Computed values

rhombohedral BiOsBa2O6 (R-3), +1.5% strain along [1-100], no Poisson relaxation by r²SCAN+D3(BJ) (remark: not the ground state) -> max. atomic spin moment ms 1.630 Bohr magnetons, energy relative to the unstrained structure 2.089 meV per atom, uniaxial normal stress (compression negative) 2.994 GPa
monoclinic AlTi (P21/m) by r²SCAN -> electron-phonon coupling constant λ 0.342, average distance an electron travels between collisions at room temperature 4.709 nm
orthorhombic Zn4SnS5 (Imm2) by r²SCAN -> mean atomic volume 21.7 Å3/atom
orthorhombic Al3RhPtRu (Amm2) by r²SCAN+SOC -> mean atomic volume 14.1 Å3/atom
tetragonal CdMgCs2As2 (P-4m2) by PBEsol+D3(BJ) -> calculated electronic band gap 0.70 eV
TiSn2O6 (P-31m) by LDA (remark: without LO-TO splitting) -> top zone-centre optical mode 724 cm^-1
monoclinic ZnMnSr2O2Te2 (Cm) by PET-OMat-S (machine-learned potential) -> bulk elastic modulus 46 GPa
trigonal Sc4SnS7 (P-3m1) by vdW-DF2 -> calculated direct band gap 1.700 eV